Simulation summary

compound	space group	theory	net moment [μB/atom]
CsNa2As4	P4/mmm, no. 123	r²SCAN	0.00
SrHg3Ti4O12	R3, no. 146	r2SCANh	0.00